Computed values

ordered TiW0.5Mo0.5Se4 (Imm2, No. 44), Sb_Se center (site 3 of 4), 1 in 16 by rev-vdW-DF2 (remark: doubtful: it includes the strain energy of another functional's geometry) → substitution energy 1.70 eV
SrBeSbH (P3m1, No. 156), As_Sb center, 1 in 9 by r2SCAN → substitution energy -0.37 eV
CaSiO3-walstromite, In_Ca center (site 3 of 3), 1 in 6 by LDA (remark: doubtful: it includes the strain energy of another functional's geometry) → substitution energy 5.48 eV
Ni2In3 (P-3m1, No. 164), Zr_In center (11-fold site), 1 in 27 by HSE06 (remark: doubtful) → substitution energy -0.13 eV
NaAg2Cl3 (I4/mmm, No. 139), I_Cl center (next to 5 Ag and 1 Na), 1 in 15 by SCAN (remark: doubtful: it includes the strain energy of another functional's geometry) → substitution energy 0.68 eV
RbTe (Pbam), Ca substituting for Rb, 1 in 16 by HSE06 → substitution energy 0.20 eV
MgAs2 (I4122), Be substituting for Mg, 1 in 16 by r2SCAN → substitution energy 1.38 eV
Tl2Pb2Se3 (P-1, No. 2), In_Pb center, 1 in 8 by PET-OMat-S (machine-learned potential) → substitution energy 0.35 eV
Sc5C (R-3m, No. 166), O_C center, 1 in 4 by TM (remark: doubtful: it includes the strain energy of another functional's geometry) → substitution energy -5.18 eV
ordered Ga0.5Al0.5Bi (R3m, No. 160), Te_Bi center (next to 3 Al and 1 Ga), 1 in 14 by MS2 (remark: doubtful: it includes the strain energy of another functional's geometry) → substitution energy -0.49 eV
Y3Cu8Ga (Cm, No. 8), Ta_Y center (next to 12 Cu, 1 Ga and 3 Y), 1 in 9 by r2SCAN+SOC (remark: doubtful: it includes the strain energy of another functional's geometry) → substitution energy 1.89 eV
Pt2Si (P31m, No. 157), Au_Pt center (11-fold site), 1 in 18 by r2SCAN (remark: doubtful: it includes the strain energy of another functional's geometry) → substitution energy 0.65 eV